Simulation summary

Ta3W4Cr [P4/mmm]
functional: r2SCAN
ΔE_f: -0.01 eV atom⁻¹

ZrNiCuAl [F-43m]
functional: r2SCAN
ΔE_f: -0.52 eV atom⁻¹

AgF2H [R-3m, rhombohedral]
functional: SevenNet-0+D3(BJ) (machine-learned potential)
ΔE_f: -1.26 eV atom⁻¹

MoW4Ta [P21/m, monoclinic]
functional: LDA
remark: doubtful: it includes the strain energy of another functional's geometry
ΔE_f: -0.06 eV atom⁻¹

SnSi7C8 [Pmm2, orthorhombic]
functional: PET-MAD-S 1.6 (machine-learned potential)
ΔE_f: -0.15 eV atom⁻¹

Sc2SiSe [R-3m, rhombohedral]
functional: PBEsol
ΔE_f: -1.22 eV atom⁻¹

RhPS [P213]
functional: AM05
remark: doubtful: it includes the strain energy of another functional's geometry
ΔE_f: -0.78 eV atom⁻¹

GaZn2Y [P63/mmc, hexagonal]
functional: HSE06
remark: doubtful: it includes the strain energy of another functional's geometry
ΔE_f: -0.43 eV atom⁻¹

Ca5Zn4Ga [P4/mmm]
functional: r2SCAN
ΔE_f: -0.28 eV atom⁻¹

Ga2MgSe2Te2 [P1, triclinic]
functional: MACE-MPA-0 (machine-learned potential)
ΔE_f: -0.66 eV atom⁻¹

CoLa2Ba [R-3m, rhombohedral]
functional: r2SCAN
ΔE_f: 0.04 eV atom⁻¹

Sc4As2PSe [P4/mmm, tetragonal]
functional: AM05
remark: doubtful: it includes the strain energy of another functional's geometry
ΔE_f: -1.56 eV atom⁻¹

ZnMg3S3Te [Pm, monoclinic]
functional: PET-MAD-S 1.6 (machine-learned potential)
ΔE_f: -1.36 eV atom⁻¹

InK4Br4Cl [I4/m, tetragonal]
functional: SCAN+rVV10
remark: doubtful: it includes the strain energy of another functional's geometry
ΔE_f: -1.87 eV atom⁻¹

HfZrAl3 [C2]
functional: vdW-DF3-opt2
remark: doubtful: it includes the strain energy of another functional's geometry
ΔE_f: -0.46 eV atom⁻¹

MgLa2Cu2 [P4/mbm]
functional: SevenNet-0 (machine-learned potential)
ΔE_f: -0.20 eV atom⁻¹

Ni2CeSi2 [I4/mmm, tetragonal]
functional: r2SCAN
remark: doubtful: it includes the strain energy of another functional's geometry
ΔE_f: -0.81 eV atom⁻¹

TaV2Ni6Zn3 [Cmmm]
functional: HSE06
ΔE_f: -0.20 eV atom⁻¹

Sc4GeN3 [P63/mmc, hexagonal]
functional: vdW-DF-cx
remark: doubtful: it includes the strain energy of another functional's geometry
ΔE_f: -1.85 eV atom⁻¹

AlPd2Zr2Sb [I-42d, tetragonal]
functional: PBEsol
ΔE_f: -0.79 eV atom⁻¹

InAgNi2 [P-3m1, trigonal]
functional: r2SCAN
ΔE_f: 0.08 eV atom⁻¹

PtNiCo8Ir4 [C2, monoclinic]
functional: PBEsol
remark: doubtful: it relaxed to a cell whose proportions differ from the given one's by over 8%
ΔE_f: 0.02 eV atom⁻¹

Ta4Se5S3 [Cm, monoclinic]
functional: SCAN+rVV10
ΔE_f: -0.94 eV atom⁻¹

ZrNbSb [Pnma]
functional: r2SCAN
ΔE_f: -0.62 eV atom⁻¹

Sc2RuSn [P4/mmm]
functional: SCAN+rVV10
remark: doubtful: it includes the strain energy of another functional's geometry
ΔE_f: -0.74 eV atom⁻¹

NaH2I [P21/m, monoclinic]
functional: rev-vdW-DF2
ΔE_f: -0.74 eV atom⁻¹

Ag2PtRh2Pd [C2/m, monoclinic]
functional: r2SCAN
ΔE_f: 0.10 eV atom⁻¹

LiSrBi [P4/nmm]
functional: PBEsol+D3
remark: doubtful: it includes the strain energy of another functional's geometry
ΔE_f: -0.91 eV atom⁻¹

Zn2SiO4 [I-42m]
functional: BEEF-vdW
ΔE_f: -2.08 eV atom⁻¹
measured: Zn2SiO4 (R-3): formation enthalpy -1636.7 kJ/mol, or -2.4233 eV/atom (298 K)

SnLaMg [I4/mmm, tetragonal]
functional: LDA
remark: doubtful: it includes the strain energy of another functional's geometry
ΔE_f: -0.62 eV atom⁻¹

BiSc5Se4 [Immm, orthorhombic]
functional: SevenNet-0 (machine-learned potential)
ΔE_f: -1.45 eV atom⁻¹

BiZnK2Cs2Sb [R3m, rhombohedral]
functional: PBEsol
ΔE_f: -0.38 eV atom⁻¹